crystal & system & method & remark & result \\
\hline
Ge(111), with one H on each top Ge atom & etch step (*Ge)SiBr3 + Br(g) → *Ge• + SiBr4(g) (Br• breaking the last Si-Ge back bond, from the Si side), 1.25 nm² cell & r²SCAN+rVV10 & the gas has taken charge in one state, which semilocal DFT tends to put too low; without the halogen atom's spin-orbit coupling & zero-point correction to the adsorption energy before reaction 0.01 eV \\
α-cristobalite SiO2(101) with 4.9 single silanols per nm² & etch step (*O)SiF3 + HCOOH(g) → *OH + SiF3(OCHO)(g) (HCOOH breaking the last Si-O back bond; once the site has reacted with 2 HF), 1.63 nm² cell & r²SCAN+rVV10 & - & ZPE correction to the reactant adsorption energy 0.05 eV; ZPE contribution to the overall reaction energy (reactants and products both separated) -0.01 eV \\
bare Co(0001) & reaction O2 → O* + O* (dissociative adsorption), 0.84 nm² cell & r²SCAN+rVV10 & - & zero-point energy correction to the adsorption energy before reaction 0.03 eV; ZPE(product) − ZPE(separated reactants) 0.06 eV \\
β-Si3N4(0001) with 6.0 NH2 and 6.0 NH per nm² & etch step (*N)2(*NH)SnF + HCl(g) → (*N)2SnClF···*NH2 (HCl adding across the Sn-N back bond (to *NH); Sn in place of the reacting Si atom), 1.50 nm² cell & r²SCAN+rVV10 & a lower adsorbed state, with the proton already passed, may exist & ZPE correction to the reactant adsorption energy 0.01 eV \\
bare Pt(111) facet & reaction Cu(acac)2 → Cu(acac)* + acac* (dissociative adsorption), cell cross-section 1.07 nm² parallel to the surface & r²SCAN+rVV10 & its electronic state is in doubt & zero-point energy correction to the adsorption energy before reaction -0.02 eV \\
adsorbate-free TiN(100) & reaction Zr(NEtMe)4 → Zr(NEtMe)3* + NEtMe* (dissociative adsorption), cell cross-section 1.16 nm² parallel to the surface & r²SCAN+rVV10 & - & zero-point energy correction to the adsorption energy before reaction 0.02 eV; ZPE(product) − ZPE(separated reactants) -0.01 eV \\
LiF(100) surface & ligand transfer F* + SnCl4 → Cl* + SnFCl3, which hands Cl to a top Li atom (originally bonded to 5 F), simulation cell with a 1.18 nm² cross-section parallel to the surface & r²SCAN+rVV10 & - & zero-point correction to the adsorption energy before reaction 0.01 eV; zero-point contribution to the reaction energy with reactants and products both at infinite separation 0.00 eV \\
Br-covered Si(111) & reaction H(g) + Br* → HBr(g) (abstraction by a radical) at a surface Si atom, 1.15 nm² cell & r²SCAN+rVV10 & its electronic state is in doubt & zero-point energy correction to the adsorption energy before reaction 0.13 eV \\